Computed values

* Al₈Cr₄Tm(110) surface (I4/mmm), outermost layer a half-occupied layer of Cr, subsurface 2 Al: r2SCAN (remark: 4f moments left out) magnetic moment within the atomic spheres of the uppermost Cr atoms 3.40 μ_B
* calcium ferrite (CaFe₂O₄), (101)-oriented surface, outermost layer O (out of FeO), subsurface O, Fe (out of FeO) and Ca: r2SCAN+U magnetic moment within the atomic spheres of the uppermost Fe atoms 3.86 μ_B
* Eu3As2S8 (R-3c), (0001) surface, ending in As over 3 S: r2SCAN+rVV10 magnetic moment within the atomic spheres of the uppermost Eu atoms 6.60 μ_B
* Ni₂Pt(001) surface (C2/m), outermost layer a half-occupied layer of Ni, subsurface Pt: r2SCAN magnetic moment within the atomic spheres of the uppermost Ni atoms 1.01 μ_B, magnetic moment within the atomic spheres of the uppermost Pt atoms 0.39 μ_B
* brannerite-type CuO₆V₂(010) surface (C2/m), outermost layer CuO6V2, subsurface CuO6V2: r2SCAN magnetic moment within the atomic spheres of the uppermost Cu atoms 0.64 μ_B
* Gd₂GeO₅(100) surface (P2₁/c), outermost layer 2 O, subsurface Gd: r2SCAN magnetic moment within the atomic spheres of the uppermost Gd atoms 6.82 μ_B
* Ag(AsF6)F (Pnma), (001) surface, ending in 2 F (out of AsF2) over F, As (out of AsF2) and F: r2SCAN magnetic moment within the atomic spheres of the uppermost Ag atoms 0.42 μ_B
* gamma-Cu₂O₇V₂(010) surface, outermost layer O, subsurface O and Cu₂O: r2SCAN magnetic moment within the atomic spheres of the uppermost Cu atoms 0.62 μ_B